gaseous SO2I2, name: diiododioxosulfur
functional: binary-encounter-Bethe (BEB) theory on Hartree-Fock orbitals with an ωB97M-V threshold
remark: this method missed its lab check
total electron ionization (EI) cross-section maximum: 13.9 Å²

fluorinated m-HfO2(-111) at a coverage of 18.3 F atoms nm⁻², C atom (bonded to 3 H and N; C-N 1.45 Å; one of 2 alike) of intact adsorbed Hf(NEtMe)4, surface concentration Γ = 0.76 nm⁻²
functional: r²SCAN ΔSCF on r²SCAN+rVV10 geometries
remark: not checked against measurements; the surface is metastable, as it has a lower form; a bond of the surface opens
C 1s core-level shift (CLS) vs. C bonded to 3 H and N in gas-phase TEMAH, averaged over 4 such atoms: 1.15 eV
ground-state (initial-state) contribution to the C 1s binding-energy shift relative to C bonded to 3 H and N in gaseous Hf(NEtMe)4, averaged over 4 such atoms: 1.83 eV
ΔE_FS(C 1s) vs. ⟨C(3 H, N)⟩ over 4 atoms in Hf(NEtMe)4(g): -0.68 eV

amorphous gallium zinc oxide with an atomic Ga:Zn ratio of 1:2, O atom (of a hydroxyl; neighbours Zn at 1.93 Å (which has 4 O), Zn at 2.01 Å (4 O); H at 0.970 Å; 0.97 Å from the defect) at interstitial H (charge +1; as a hydroxyl; nearest metals Zn at 2.5 Å, Zn at 2.7 Å, Zn at 2.8 Å, Ga at 2.8 Å and Ga at 3.1 Å), broadening = 1 eV, energy calibrated to expt. ZnO peak
functional: r²SCAN with half a core hole
remark: such values missed their lab check; a learned potential made the glass; includes a lasting rearrangement of the glass
photon energy at which the O K-edge absorption cross section first reaches 0.25 Mb: 533.50 eV
O K-edge XAS centroid (528–548 eV): 540.11 eV
position of the 1st of 2 absorption peaks at the O K edge: 539.9 eV
O K-edge absorption peak energy (2nd of 2 peaks): 543.9 eV

beta-gallium(III) oxide, (In_Ga + Zn_Ga) complex, charge 0, spin 1/2, on the Ga site with 4 O at a mean 1.84 Å and the Ga site with 6 O at a mean 2.00 Å, about Cs symmetry, nucleus: O with 3 Ga at 1.84 to 1.92 Å, 2.78 Å from the atom with the most spin, mean of 2 alike
functional: HSE06
¹⁷O A-tensor eigenvalue of smallest magnitude: 1.36 MHz
oxygen-17 hyperfine interaction tensor eigenvalue with the middle absolute value: 1.42 MHz
principal component of A(¹⁷O) with the largest absolute value: -10.4 MHz
core contribution to the ¹⁷O Fermi contact term: 2.97 MHz